First-principles data

r²SCAN ΔSCF on r²SCAN+rVV10 geometries run on bare (100)-oriented germanium surface with asymmetric dimers in a primitive (2×2) pattern, F atom (in F2S; bonded to S; one of 2 alike) of reacted SF4 (split into F2S (on Ge) and 2 × F (on Ge)), surface coverage 0.78 nm⁻² (remark: its lab check passed, but had no case like this; other products may be lower; less sure, as electrons probably drifted into a level that the hole pulls down) finished: F 1s binding energy (referenced to the vacuum level of the adsorbate-free surface, calibrated to one measured line) = 690.85 eV
rev-vdW-DF2 run on SiH2Cl2* dissociation to SiH2Cl* and Cl* on the Ni/Si-terminated NiSi(111) surface at a preadsorbed PF3 coverage of 2.6 nm⁻², in-plane cell area 1.16 nm² (remark: this method missed its lab check on clean surfaces' barriers; the saddle is mainly another motion than the bond's breaking; the clean surface's value is doubtful) finished: transition-state destabilisation relative to the clean surface, both energies referenced to the gas (positive = less stable) = 0.32 eV
DFT-r2SCAN run on amorphous In-Zn-O with In:Zn = 1:3, In atom (bonded to 5 O; 3.45 Å from the defect) at two interstitial H from a split H2 (charge 0; as one H on metal and a hydroxyl; the metals nearest to either H are Zn at 1.6 Å, Zn at 1.7 Å, Zn at 2.5 Å, Zn at 2.5 Å and In at 2.7 Å) (remark: such values missed their lab check, which had only other elements; a learned potential made the glass; includes a lasting rearrangement of the glass) finished: C_Q(¹¹⁵In) = 146 MHz, asymmetry η_Q of the quadrupole coupling tensor = 0.89
optB88-vdW//rev-vdW-DF2 run on CHCHCHC adsorbed on the Rh (100) facet (remark: the same calculation in rev-vdW-DF2 missed its lab check) finished: E_f (vs. CH4(g), H2(g)) = 3.56 eV
binary-encounter-Bethe (BEB) theory on G0W0 levels//ωB97X-D3(BJ) run on gaseous GeH2Et, name: ethyldihydridogermanium (remark: this method missed its lab check) finished: peak value of the total electron ionisation cross-section Q_ion = 10.8 Å²
ωB97M-V/SMD//B3LYP-D4 with no outer waters run on [Pb(C2H3O2)(OH)(H2O)](aq), roughly seesaw, singlet, ligand bound by 2 carboxyl O; ligand, in any protonation state: acetate finished: min. Wiberg BO for Pb–O(carboxyl) = 0.18, max WBI(Pb–O_carboxyl) = 0.30, lead–hydroxo Wiberg bond order (WBO) = 0.60, Wiberg bond order between Pb and coordinated water = 0.20
DFT-r2SCAN run on β-carborundum, P interstitial, defect charge of +1 finished: d(P–C) to the closest C atom = 1.83 Å, radial force constant of the shortest P–C pair = 5.8 eV/Å², separation between the phosphorus atom and each of its 2 nearest silicon atoms = 2.14 Å, force constant k of the P–Si stretch (2 nearest Si atoms) = 15.0 eV/Å², P–Si distance (3rd to 4th nearest Si atoms) = 2.28 Å, spring constant for stretching between phosphorus and the 3rd to 4th closest silicon atoms = 6.6 eV/Å²
r²SCAN on HSE06 geometries run on polar orthorhombic hafnium dioxide (Pca21, #29), complex formed by C incorporated on the O sublattice and N incorporated on the O sublattice, charge 0, spin 1/2, on the O site with 4 Hf at a mean 2.18 Å and the O site with 4 Hf at a mean 2.18 Å, about C1 symmetry, nucleus: O with 3 Hf at 2.01 to 2.26 Å, 2.59 Å from the atom with the most spin (remark: the electron may be partly the host's own) finished: ¹⁷O quadrupole coupling constant = 1.71 MHz, atomic spin population (Voronoi partitioning) = 0.031 electrons